First-principles data

Formula & Case & Method & Remark & Result \\
\hline
gaseous BMe3(C2H4) & - & PBE0-D3(BJ) & - & permanent electric dipole moment 0.12 D; HOMO energy level -7.98 eV; calculated ΔE_HOMO-LUMO 7.76 eV; ZPE correction to the electronic energy 432.6 kJ/mol; S°_298 438 J/(mol K); harmonic frequency of the strongest IR band 1326 cm⁻¹ \\
isolated neutral H–Re atom pair & lowest electronic state found, positive when Re carries the partial positive charge & scalar-relativistic r²SCAN & - & dipole moment at a separation of 0.07 Å 0.06 D; dipole moment at a separation of 0.1 Å 0.08 D; dipole moment at a separation of 0.125 Å 0.10 D; dipole moment at a separation of 0.15 Å 0.14 D; dipole moment at a separation of 0.2 Å 0.16 D; dipole moment at a separation of 0.25 Å 0.21 D \\
gaseous GeMe3(OiPr) & - & PBE0-D3(BJ) & - & permanent electric dipole moment 1.49 D; HOMO energy level -7.13 eV; calculated ΔE_HOMO-LUMO 6.83 eV; ZPE correction to the electronic energy 545.8 kJ/mol; S°_298 474 J/(mol K); harmonic frequency of the strongest IR band 836 cm⁻¹ \\
isolated neutral Cl–Ge atom pair & lowest electronic state found, positive when Ge carries the partial positive charge & scalar-relativistic r²SCAN & - & dipole moment at a separation of 0.2 Å -0.12 D; dipole moment at a separation of 0.25 Å -1.08 D; dipole moment at a separation of 0.3 Å -2.46 D; dipole moment at a separation of 0.35 Å -4.62 D; dipole moment at a separation of 0.4 Å -4.00 D; dipole moment at a separation of 0.45 Å -4.80 D \\
gaseous Hf2Cl8, the dimer of HfCl4 & from the crystal with space group P2/c, 2 formula units per primitive cell & rev-vdW-DF2 & - & permanent electric dipole moment (μ) 0.00 D; lowest normal-mode frequency (harmonic) 7 cm⁻¹ \\
isolated neutral Mn–Sn atom pair & lowest electronic state found, positive when Sn carries the partial positive charge & scalar-relativistic r²SCAN & - & dipole moment at a separation of 2.2 Å -2.27 D; dipole moment at a separation of 2.4 Å -2.48 D \\
gaseous Zr(NMe2)(OH) & name: (dimethylamido)(hydroxo)zirconium & ωB97M-V without VV10//ωB97X-D3(BJ) & a ground state's spin is unsure; spin-contaminated & net dipole moment 1.83 D \\
gaseous TiH2Cl & name: chlorodihydridotitanium & ωB97M-V without VV10//ωB97X-D3(BJ) & - & net dipole moment 0.77 D \\
gaseous WOCl4(NHMe2) & - & PBE0-D3(BJ) & - & permanent electric dipole moment 4.65 D; HOMO energy level -8.59 eV; calculated ΔE_HOMO-LUMO 4.18 eV; ZPE correction to the electronic energy 276.5 kJ/mol; S°_298 482 J/(mol K); harmonic frequency of the strongest IR band 362 cm⁻¹ \\
gaseous Hf(NMe2)(OEt) & name: (dimethylamido)(ethoxo)hafnium & ωB97M-V without VV10//ωB97X-D3(BJ) & - & net dipole moment 1.77 D \\
gaseous InCl3 & name: indium trichloride & ωB97M-V without VV10//ωB97X-D3(BJ) & - & net dipole moment 0.01 D \\
gaseous Ni(CH2CHCH2)Cl & - & ωB97X-D3(BJ) & - & net dipole moment 5.33 D \\
gaseous YCp3(SMe2) & - & PBE0-D3(BJ) & - & permanent electric dipole moment 3.82 D; HOMO energy level -5.36 eV; calculated ΔE_HOMO-LUMO 4.92 eV; ZPE correction to the electronic energy 865.5 kJ/mol; S°_298 607 J/(mol K); harmonic frequency of the strongest IR band 791 cm⁻¹ \\
isolated neutral Ag–Bi atom pair & lowest electronic state found, positive when Bi carries the partial positive charge & scalar-relativistic r²SCAN & - & dipole moment at a separation of 1.5 Å 0.13 D; dipole moment at a separation of 1.6 Å -0.26 D; dipole moment at a separation of 1.8 Å -0.86 D; dipole moment at a separation of 2 Å -1.23 D; dipole moment at a separation of 2.2 Å -1.42 D; dipole moment at a separation of 2.4 Å -1.49 D \\
gaseous CF3OCF3 & name: bis(trifluoromethyl) ether & ωB97M-V without VV10//ωB97X-D3(BJ) & - & net dipole moment 0.02 D; mean static electronic polarisability 5.50 Å³ \\
gaseous [Y(vinyl)3]2 & - & PBE0-D3(BJ) & - & permanent electric dipole moment 0.55 D; HOMO energy level -6.47 eV; calculated ΔE_HOMO-LUMO 4.97 eV; ZPE correction to the electronic energy 643.0 kJ/mol; S°_298 639 J/(mol K); harmonic frequency of the strongest IR band 488 cm⁻¹ \\
gaseous Ir(OAc)3 & name: tris(acetato)iridium & ωB97M-V without VV10//ωB97X-D3(BJ) & - & net dipole moment 0.14 D \\
gaseous Ru(EtCp)(CO) & name: carbonyl(ethylcyclopentadienyl)ruthenium & ωB97M-V without VV10//ωB97X-D3(BJ) & - & net dipole moment 2.21 D \\
an isolated pair of neutral Ne and Sb atoms & lowest electronic state found, positive if the Sb end is positive & scalar-relativistic r²SCAN & - & dipole moment at a separation of 1.1 Å -3.87 D; dipole moment at a separation of 1.2 Å -3.81 D; dipole moment at a separation of 1.3 Å -3.68 D; dipole moment at a separation of 1.4 Å -3.48 D; dipole moment at a separation of 1.5 Å -3.23 D; dipole moment at a separation of 1.6 Å -2.93 D \\
gaseous Ga(C2H5)3 & - & ωB97X-D3(BJ) & - & net dipole moment 0.00 D \\
isolated neutral Zn–Pd atom pair & lowest electronic state found, positive when Pd carries the partial positive charge & scalar-relativistic r²SCAN & - & dipole moment at a separation of 1.3 Å 0.87 D; dipole moment at a separation of 1.4 Å 0.99 D; dipole moment at a separation of 1.5 Å 0.91 D; dipole moment at a separation of 1.6 Å 0.80 D; dipole moment at a separation of 1.8 Å 0.59 D; dipole moment at a separation of 2 Å 0.44 D \\
gaseous CH3NC(CH3)NCH2 & - & PBE0-D3(BJ) & - & molecular dipole 2.55 D; HOMO energy level -6.87 eV; calculated E_LUMO − E_HOMO 5.83 eV; zero-point correction 309.2 kJ/mol; absolute entropy at 298 K and standard pressure 353 J/(mol K) \\
gaseous SiCl3(hmds) & hmds: bis(trimethylsilyl)amido & PBE0-D3(BJ) & - & permanent electric dipole moment 2.88 D; HOMO energy level -7.61 eV; calculated ΔE_HOMO-LUMO 7.19 eV; ZPE correction to the electronic energy 620.6 kJ/mol; S°_298 625 J/(mol K); harmonic frequency of the strongest IR band 887 cm⁻¹ \\
isolated neutral Al–As atom pair & lowest electronic state found, positive when As carries the partial positive charge & scalar-relativistic r²SCAN & - & dipole moment at a separation of 1.8 Å -3.09 D; dipole moment at a separation of 2 Å -1.78 D; dipole moment at a separation of 2.2 Å -2.07 D \\
isolated neutral Mg–Hg atom pair & lowest electronic state found, positive when Hg carries the partial positive charge & scalar-relativistic r²SCAN & - & dipole moment at a separation of 2 Å 0.80 D; dipole moment at a separation of 2.2 Å 0.63 D; dipole moment at a separation of 2.4 Å 0.45 D; dipole moment at a separation of 2.6 Å 0.29 D; dipole moment at a separation of 2.8 Å 0.15 D; dipole moment at a separation of 3 Å 0.03 D \\
gaseous SiF3(NMe2) & - & PBE0-D3(BJ) & - & permanent electric dipole moment 2.89 D; HOMO energy level -7.30 eV; calculated ΔE_HOMO-LUMO 6.99 eV; ZPE correction to the electronic energy 243.2 kJ/mol; S°_298 379 J/(mol K); harmonic frequency of the strongest IR band 953 cm⁻¹ \\
gaseous MoH2(NHSi(NH2)3)Cp & - & ωB97X-D3(BJ) & - & net dipole moment 3.68 D \\
gaseous RuMeF2 & name: difluoro(methyl)ruthenium & ωB97M-V without VV10//ωB97X-D3(BJ) & - & net dipole moment 0.44 D \\
gaseous Mo(CO)4(NH3) & name: amminetetracarbonylmolybdenum & ωB97M-V without VV10//ωB97X-D3(BJ) & - & net dipole moment 7.86 D \\
gaseous BH2(OSiMe3) & - & PBE0-D3(BJ) & - & permanent electric dipole moment 1.83 D; HOMO energy level -7.95 eV; calculated ΔE_HOMO-LUMO 7.49 eV; ZPE correction to the electronic energy 358.8 kJ/mol; S°_298 399 J/(mol K); harmonic frequency of the strongest IR band 1409 cm⁻¹ \\
gaseous [Ga(OMe)3]2 & - & PBE0-D3(BJ) & - & permanent electric dipole moment 0.04 D; HOMO energy level -7.55 eV; calculated ΔE_HOMO-LUMO 6.94 eV; ZPE correction to the electronic energy 664.2 kJ/mol; S°_298 680 J/(mol K); harmonic frequency of the strongest IR band 1118 cm⁻¹ \\
gaseous MnH(CO) & name: carbonylhydridomanganese & ωB97M-V without VV10//ωB97X-D3(BJ) & - & net dipole moment 0.74 D \\